Relaxed structures from a DFT study of Al(CH3CH(CH2)CH3)3 adsorbed on Al/Ni-terminated NiAl(110) precovered with 1.2 iPr-dad per nm²

They can include metastable forms and reference structures, such as a clean host or a free molecule. Learned potentials proposed many of the starting structures, and made any amorphous part.

A slab (Al57C28H59N4Ni56), relaxed in rev-vdW-DF2 with the first 56 atoms held:
204
Lattice="14.112 0 0 -4.704 11.6418 0 0 0 27.5" pbc="T T F"
Ni 0 0 6
Ni 7.056 0 6
Al 4.704 0.832 6
Al 11.76 0.832 6
Ni 2.352 1.663 6
Ni 9.408 1.663 6
Al 0 2.495 6
Al 7.056 2.495 6
Ni 4.704 3.326 6
Ni 11.76 3.326 6
Al 2.352 4.158 6
Al 9.408 4.158 6
Ni 0 4.989 6
Ni 7.056 4.989 6
Al -2.352 5.821 6
Al 4.704 5.821 6
Ni 2.352 6.652 6
Ni 9.408 6.652 6
Al 0 7.484 6
Al 7.056 7.484 6
Ni -2.352 8.316 6
Ni 4.704 8.316 6
Al 2.352 9.147 6
Al 9.408 9.147 6
Ni 0 9.979 6
Ni 7.056 9.979 6
Al -2.352 10.81 6
Al 4.704 10.81 6
Ni 3.528 0 8.037
Ni 10.584 0 8.037
Al 1.176 0.832 8.037
Al 8.232 0.832 8.037
Ni 5.88 1.663 8.037
Ni 12.936 1.663 8.037
Al 3.528 2.495 8.037
Al 10.584 2.495 8.037
Ni 1.176 3.326 8.037
Ni 8.232 3.326 8.037
Al -1.176 4.158 8.037
Al 5.88 4.158 8.037
Ni 3.528 4.989 8.037
Ni 10.584 4.989 8.037
Al 1.176 5.821 8.037
Al 8.232 5.821 8.037
Ni -1.176 6.652 8.037
Ni 5.88 6.652 8.037
Al 3.528 7.484 8.037
Al 10.584 7.484 8.037
Ni 1.176 8.316 8.037
Ni 8.232 8.316 8.037
Al -1.176 9.147 8.037
Al 5.88 9.147 8.037
Ni -3.528 9.979 8.037
Ni 3.528 9.979 8.037
Al 1.176 10.81 8.037
Al 8.232 10.81 8.037
Al 11.763 0.817 10.043
Ni 2.353 1.677 10.05
Al -0.017 2.511 10.028
Ni 4.717 3.304 10.042
Al 2.351 4.181 10.05
Ni -0.009 4.988 10.037
Al 4.715 5.809 10.044
Ni 2.372 6.654 10.04
Al 0.025 7.464 10.043
Ni 4.721 8.304 10.045
Al 2.375 9.126 10.048
Ni 7.077 9.962 10.031
Al 4.715 10.8 10.022
Ni -4.684 11.626 10.035
Al 4.692 0.813 10.074
Ni 9.417 1.689 10.089
Al 7.033 2.454 10.079
Ni 11.71 3.322 10.112
Al 9.391 4.152 10.124
Ni 7.077 4.959 10.107
Al 11.737 5.8 10.069
Ni 9.378 6.635 10.062
Al 7.051 7.48 10.061
Ni -2.287 8.337 10.063
Al 9.451 9.16 10.071
Al -2.33 10.814 10.082
Ni 2.315 11.598 10.078
Ni 0.006 9.985 10.171
Ni 12.916 1.665 11.931
Ni 5.901 11.573 11.943
Ni 1.137 3.379 11.966
Ni 3.536 5.064 11.988
Ni -1.159 6.62 11.956
Ni 5.855 6.626 11.988
Al 10.609 7.485 12.022
Ni 1.232 8.259 11.97
Ni 8.256 8.332 11.952
Ni 3.611 9.947 11.963
Ni 3.303 0.329 12.075
Al 8.279 0.757 12.067
Al 1.038 0.94 12.123
Ni 5.802 1.601 12.068
Al 3.466 2.68 12.124
Ni 8.192 3.183 12.063
Al 5.849 4.134 12.148
Ni 10.582 4.962 12.106
Ni -3.46 10.007 12.077
Al -1.179 4.163 12.165
Al 1.175 5.826 12.193
Al 8.175 5.896 12.199
Al 3.553 7.501 12.225
Al -1.064 9.016 12.224
Al 5.929 9.112 12.209
Al 1.297 10.67 12.235
Al 8.254 10.806 12.164
Al 10.641 2.427 12.349
N 9.198 5.143 13.65
N 5.504 0.165 13.704
N -1.97 9.843 13.692
C 4.123 0.404 13.954
C 8.535 3.865 13.981
C -1.75 11.223 13.952
N 10.42 2.344 14.314
H 7.411 0.536 14.434
H 9.715 7 14.382
H 2.135 0.067 14.508
H 11.583 0.655 14.471
H 3.929 1.342 14.496
H 7.588 4.049 14.512
H -2.524 8.017 14.473
C 9.284 2.853 14.71
H 9.578 9.457 14.699
C 9.48 6.015 14.834
C 6.409 0.38 14.883
H 13.021 2.629 14.875
C -2.405 9.04 14.879
H 5.96 2.511 15.046
H 3.663 4.36 14.996
H 11.563 5.403 14.995
H 1.094 4.812 15.063
H 7.374 6.523 15.131
C 11.218 1.436 15.164
H 2.037 9.889 15.178
H -0.359 8.65 15.507
C -3.741 9.491 15.462
H 8.827 2.468 15.636
C 10.686 5.561 15.645
C 6.061 1.625 15.693
C 12.449 2.176 15.698
C 8.253 6.226 15.726
H 3.957 5.915 15.794
H 1.466 6.387 15.802
C 1.79 10.783 15.771
H 9.565 0.202 15.864
C -1.313 8.982 15.944
H -3.689 10.514 15.867
C 3.735 4.851 15.982
C 1.265 5.327 16.025
H 1.86 2.684 16.093
H 13.109 1.457 16.212
H 10.472 4.622 16.18
C 10.432 0.744 16.271
H 5.126 1.499 16.262
H 8.001 5.319 16.299
H 10.09 8.83 16.296
H 0.841 10.61 16.296
H 6.857 1.817 16.43
H 12.157 2.969 16.406
H 10.939 6.318 16.405
H -1.169 9.97 16.41
H 4.591 4.413 16.521
H 8.46 7.026 16.453
H 2.576 10.921 16.531
H 0.326 5.275 16.601
H -1.597 8.274 16.738
H 11.088 0.006 16.758
C 2.433 4.671 16.768
C 2.129 3.185 17.048
H 10.088 1.442 17.052
H 3.054 2.67 17.38
H -1.593 4.78 17.739
H 2.556 5.195 17.737
H -2.933 11.595 17.704
Al 0.749 2.833 18.427
H 13.569 0.639 18.514
H 9.533 9.887 18.527
H 11.82 2.623 18.849
C -1.589 4.705 18.844
C -3.209 11.573 18.777
H 10.515 3.835 18.876
H -2.905 9.401 18.901
C 0.388 0.974 19.016
H 11.043 6.313 19.037
H -1.374 6.868 19.061
C -3.683 10.153 19.109
C 11.529 3.61 19.242
H 0.485 5.253 19.168
H 3.155 1.258 19.33
C -0.157 4.364 19.311
C -2.053 6.063 19.383
H -1.148 11.17 19.399
C 2.755 0.262 19.582
H 0.128 0.985 20.094
H -3.946 10.081 20.177
H 11.477 3.522 20.34
H -0.183 4.188 20.405
H -2.064 6.056 20.486
H 2.534 0.253 20.662

A slab (Al57C28H59N4Ni56), relaxed in rev-vdW-DF2 with the first 56 atoms held:
204
Lattice="14.112 0 0 -4.704 11.6418 0 0 0 27.5" pbc="T T F"
Ni 0 0 6
Ni 7.056 0 6
Al 4.704 0.832 6
Al 11.76 0.832 6
Ni 2.352 1.663 6
Ni 9.408 1.663 6
Al 0 2.495 6
Al 7.056 2.495 6
Ni 4.704 3.326 6
Ni 11.76 3.326 6
Al 2.352 4.158 6
Al 9.408 4.158 6
Ni 0 4.989 6
Ni 7.056 4.989 6
Al -2.352 5.821 6
Al 4.704 5.821 6
Ni 2.352 6.652 6
Ni 9.408 6.652 6
Al 0 7.484 6
Al 7.056 7.484 6
Ni -2.352 8.316 6
Ni 4.704 8.316 6
Al 2.352 9.147 6
Al 9.408 9.147 6
Ni 0 9.979 6
Ni 7.056 9.979 6
Al -2.352 10.81 6
Al 4.704 10.81 6
Ni 3.528 0 8.037
Ni 10.584 0 8.037
Al 1.176 0.832 8.037
Al 8.232 0.832 8.037
Ni 5.88 1.663 8.037
Ni 12.936 1.663 8.037
Al 3.528 2.495 8.037
Al 10.584 2.495 8.037
Ni 1.176 3.326 8.037
Ni 8.232 3.326 8.037
Al -1.176 4.158 8.037
Al 5.88 4.158 8.037
Ni 3.528 4.989 8.037
Ni 10.584 4.989 8.037
Al 1.176 5.821 8.037
Al 8.232 5.821 8.037
Ni -1.176 6.652 8.037
Ni 5.88 6.652 8.037
Al 3.528 7.484 8.037
Al 10.584 7.484 8.037
Ni 1.176 8.316 8.037
Ni 8.232 8.316 8.037
Al -1.176 9.147 8.037
Al 5.88 9.147 8.037
Ni -3.528 9.979 8.037
Ni 3.528 9.979 8.037
Al 1.176 10.81 8.037
Al 8.232 10.81 8.037
Al 4.696 0.837 10.039
Ni 2.36 1.684 10.002
Al 2.345 4.154 10.022
Al 9.421 4.151 10.04
Ni 0.014 5.001 10.023
Al -2.327 5.823 10.017
Ni 2.324 6.661 10.018
Ni -2.328 8.337 9.995
Al -2.333 10.829 10.021
Ni 2.332 11.621 10.036
Al 11.758 0.816 10.128
Ni 9.443 1.646 10.097
Al -0.007 2.496 10.08
Al 7.056 2.487 10.054
Ni 4.719 3.337 10.084
Ni 11.76 3.288 10.11
Al 4.695 5.809 10.054
Ni 9.377 6.642 10.075
Al 0.009 7.502 10.068
Al 7.048 7.477 10.12
Ni 4.68 8.294 10.05
Al 2.33 9.147 10.053
Al 9.412 9.134 10.067
Ni 0.01 9.989 10.061
Al 4.687 10.805 10.065
Ni 9.399 11.639 10.069
Ni 7.044 5.007 10.209
Ni 7.09 9.989 10.15
Ni 8.278 3.308 11.93
Ni 3.435 4.976 11.93
Ni 10.636 5.034 11.916
Ni -3.438 10.017 11.928
Ni 5.828 1.633 11.962
Ni 1.22 3.361 11.976
Ni -1.16 6.651 11.963
Al 10.662 7.521 12.049
Ni 3.433 9.951 12.011
Ni -1.155 11.636 11.973
Ni 10.467 0.01 12.088
Al 8.169 0.834 12.139
Al 1.254 0.872 12.074
Ni 12.941 1.702 12.08
Al -1.137 4.18 12.141
Ni 5.613 6.73 12.079
Al 3.384 7.497 12.146
Ni 8.296 8.337 12.095
Ni 1.16 8.369 12.066
Al 5.805 9.181 12.066
Al 3.514 2.495 12.186
Al 1.146 5.835 12.172
Al -1.172 9.135 12.162
Al 1.154 10.824 12.245
Al 8.35 10.757 12.206
Al 5.905 4.098 12.298
Al 8.335 5.757 12.275
Al 10.587 2.613 12.426
N 12.719 0.367 13.631
N 7.926 7.025 13.699
C 6.503 7.17 13.851
C 11.304 0.108 13.977
N 6.04 4.722 14.086
C 5.628 6.063 14.061
H -1.068 11.096 14.229
H 0.555 0.424 14.335
H 6.172 8.1 14.339
H 5.806 1.982 14.393
N 10.53 2.381 14.401
H 10.689 6.82 14.367
H 6.486 10.783 14.495
H 4.675 6.303 14.563
H 10.068 8.481 14.577
C 10.6 1.121 14.741
H 11.61 4.821 14.698
C 13.654 0.487 14.795
H -0.549 2.651 14.832
H 9.262 3.955 14.844
H 2.391 5.89 14.775
Al 1.822 9.101 14.767
H 0.109 7.176 14.86
H 7.317 2.653 15.025
C 8.617 6.944 15.05
C 10.04 7.461 14.987
H 4.179 10.302 15.03
H 0.182 4.785 15.054
H -1.363 8.801 15.122
H 1.238 11.627 15.119
C 6.237 2.576 15.218
H 8.944 10.016 15.232
H 4.514 3.874 15.291
C 5.626 3.964 15.284
H 8.637 5.869 15.311
H 4.314 8.567 15.28
C -0.798 10.908 15.298
C 10.075 3.41 15.362
C 0.712 10.696 15.383
C -0.544 1.808 15.535
C 0.995 7.397 15.483
C 3.683 9.444 15.522
C 11.218 4.392 15.632
H 10.095 0.783 15.657
H 3.868 1.428 15.659
C 1.793 6.104 15.691
C -1.579 9.681 15.749
H -2.661 9.868 15.707
C 8.833 10.966 15.766
C 0.875 4.902 15.901
H 7.655 8.709 15.922
H 2.337 0.608 16.02
H 1.453 3.967 15.996
H 10.494 7.483 15.99
C 3.434 0.505 16.07
H 0.324 1.915 16.204
H 12.664 1.85 16.16
H 6.071 2.031 16.158
H 12.042 3.899 16.162
C 7.849 7.658 16.163
H 10.855 5.213 16.266
H 7.864 10.972 16.29
H 6.889 7.181 16.381
H 0.584 7.708 16.469
H 0.953 10.529 16.458
H 9.621 11.03 16.531
H 8.707 2.18 16.576
C 6.048 4.649 16.584
H 7.143 4.746 16.629
C 9.551 2.87 16.689
H 5.601 5.645 16.69
H 3.539 6.963 16.692
H 0.271 5.033 16.816
H -1.32 9.412 16.789
C 2.766 6.204 16.865
H 2.733 11.638 16.857
H 3.719 0.437 17.135
H 3.265 5.24 17.051
H 8.45 7.631 17.085
C 3.669 9.655 17.061
H 9.166 0.016 17.279
H 10.346 2.363 17.259
H 9.207 3.72 17.296
H 5.825 9.647 17.342
H 5.718 4.047 17.445
C 3.509 11.13 17.444
H 2.814 9.102 17.497
H 5.08 8.049 17.576
C 4.938 9.127 17.742
H 2.225 6.483 17.786
H 3.261 11.242 18.512
H 4.911 9.297 18.832

A slab (Al57C28H59N4Ni56), relaxed in rev-vdW-DF2 with the first 56 atoms held:
204
Lattice="14.112 0 0 -4.704 11.6418 0 0 0 32.5" pbc="T T F"
Ni 0 0 6
Ni 7.056 0 6
Al 4.704 0.832 6
Al 11.76 0.832 6
Ni 2.352 1.663 6
Ni 9.408 1.663 6
Al 0 2.495 6
Al 7.056 2.495 6
Ni 4.704 3.326 6
Ni 11.76 3.326 6
Al 2.352 4.158 6
Al 9.408 4.158 6
Ni 0 4.989 6
Ni 7.056 4.989 6
Al -2.352 5.821 6
Al 4.704 5.821 6
Ni 2.352 6.652 6
Ni 9.408 6.652 6
Al 0 7.484 6
Al 7.056 7.484 6
Ni -2.352 8.316 6
Ni 4.704 8.316 6
Al 2.352 9.147 6
Al 9.408 9.147 6
Ni 0 9.979 6
Ni 7.056 9.979 6
Al -2.352 10.81 6
Al 4.704 10.81 6
Ni 3.528 0 8.037
Ni 10.584 0 8.037
Al 1.176 0.832 8.037
Al 8.232 0.832 8.037
Ni 5.88 1.663 8.037
Ni 12.936 1.663 8.037
Al 3.528 2.495 8.037
Al 10.584 2.495 8.037
Ni 1.176 3.326 8.037
Ni 8.232 3.326 8.037
Al -1.176 4.158 8.037
Al 5.88 4.158 8.037
Ni 3.528 4.989 8.037
Ni 10.584 4.989 8.037
Al 1.176 5.821 8.037
Al 8.232 5.821 8.037
Ni -1.176 6.652 8.037
Ni 5.88 6.652 8.037
Al 3.528 7.484 8.037
Al 10.584 7.484 8.037
Ni 1.176 8.316 8.037
Ni 8.232 8.316 8.037
Al -1.176 9.147 8.037
Al 5.88 9.147 8.037
Ni -3.528 9.979 8.037
Ni 3.528 9.979 8.037
Al 1.176 10.81 8.037
Al 8.232 10.81 8.037
Ni 14.099 0.006 10.038
Al 4.713 0.835 10.03
Al 0.01 2.473 10.049
Ni 4.714 3.323 10.047
Ni 11.769 3.345 10.02
Ni 7.05 4.987 10.003
Al 4.689 5.825 10.029
Ni 2.328 6.669 10.035
Al 7.034 7.485 10.04
Al 9.389 9.179 10.028
Al -2.368 10.835 10.047
Ni 7.095 0.004 10.078
Al 11.739 0.825 10.081
Ni 2.365 1.671 10.05
Ni 9.398 1.676 10.078
Al 7.056 2.512 10.052
Al 2.375 4.15 10.05
Al 9.434 4.2 10.068
Ni 0.009 4.976 10.052
Al -2.342 5.834 10.086
Ni 9.441 6.695 10.071
Al -0.023 7.475 10.072
Ni 4.684 8.353 10.14
Al 2.311 9.139 10.085
Ni -0.048 9.956 10.083
Ni 6.999 9.984 10.116
Al 4.688 10.816 10.13
Ni -2.347 8.312 10.168
Ni 8.246 3.379 11.949
Ni 5.833 6.624 11.943
Ni 8.212 8.32 11.92
Ni 3.537 0.064 11.96
Ni 12.951 1.619 11.988
Ni 5.86 1.683 11.973
Ni 1.228 3.264 11.978
Ni 3.611 4.961 11.989
Ni -3.569 10.031 11.96
Al 10.626 2.569 12.077
Al -1.106 3.984 12.132
Ni 10.607 5.057 12.08
Al 1.336 5.69 12.128
Al 8.169 5.84 12.087
Ni -0.935 6.326 12.078
Al 3.483 7.433 12.148
Ni 1.087 8.255 12.068
Ni 3.456 9.894 12.08
Al 1.161 10.862 12.068
Ni 5.89 11.635 12.093
Al 1.179 0.822 12.212
Al 8.189 0.948 12.19
Al 3.551 2.504 12.215
Al 5.921 4.151 12.204
Al 10.491 7.617 12.223
Al -1.273 9.293 12.223
Al 8.233 10.801 12.195
Al 5.936 9.1 12.365
N 9.24 0.228 13.637
N 10.969 6.493 13.696
N -0.376 8.462 13.702
C -1.763 6.244 13.945
C -0.604 7.083 13.962
C 3.825 10.63 13.998
H 9.907 2.063 14.312
N 5.658 9.037 14.311
H 0.587 10.163 14.394
H -1.574 5.311 14.499
H 0.218 6.595 14.507
H 9.076 6.591 14.521
H 2.886 10.853 14.528
H 7.142 7.641 14.56
H 9.744 4.222 14.692
C 4.523 9.57 14.693
C 9.593 1.111 14.793
C 10.089 6.352 14.901
H 4.957 6.462 14.911
C 0.126 9.271 14.863
H 11.623 0.358 14.959
H 1.984 8.145 15.013
H 7.543 1.811 15.077
C 6.371 8.095 15.206
H -1.784 10.273 15.157
C 10.048 4.937 15.471
C 10.773 0.608 15.612
H 10.423 8.399 15.558
H 4.029 9.16 15.588
C 8.391 1.442 15.677
C 5.48 6.97 15.736
C 1.207 8.562 15.673
C -1.005 9.776 15.755
H 11.021 4.624 15.883
H 7.747 9.619 15.945
C 10.459 7.378 15.965
H 5.795 11.36 16.197
H 8.06 0.564 16.253
H 11.094 1.387 16.323
H 9.312 4.893 16.289
H 6.105 6.224 16.251
H -2.638 7.184 16.346
H 0.793 7.75 16.291
C 7.07 8.847 16.338
H -1.461 8.954 16.322
H 8.668 2.224 16.4
H 1.677 9.286 16.358
H 4.737 7.334 16.464
H -0.608 10.508 16.476
H 5.178 1.274 16.684
H 9.767 7.313 16.817
H 7.657 8.144 16.946
H 6.335 9.331 17.001
H 4.261 2.746 17.061
C 4.758 1.872 17.51
H 6.607 2.856 17.911
H 3.986 1.263 18.006
H 6.994 0.439 18.319
C 5.849 2.298 18.495
C 6.552 1.079 19.099
H 4.824 4.107 19.13
C 5.312 3.227 19.6
H 5.84 0.459 19.671
H 2.232 1.277 19.795
H 7.36 1.382 19.783
H 6.168 3.659 20.154
H 3.534 0.211 20.257
C 2.876 1.007 20.656
Al 4.038 2.585 20.987
H 0.294 1.728 21.399
H -3.231 11.183 21.396
C 2.005 0.431 21.786
C 0.937 1.428 22.24
H 5.807 4.795 22.287
H 3.308 4.604 22.366
H 6.4 2.39 22.583
C 3.95 3.732 22.603
H -1.088 10.87 22.639
H 1.396 2.341 22.654
H 0.292 0.997 23.021
C -1.842 11.604 22.965
C 5.32 4.229 23.103
H 3.395 0.809 23.428
H 3.434 3.215 23.432
C 6.225 3.044 23.455
H -2.456 11.132 23.747
H 7.21 3.374 23.819
H 4.556 6.04 24.054
H 5.763 2.428 24.244
C 5.184 5.172 24.303
H 6.163 5.545 24.642
H 4.71 4.649 25.149
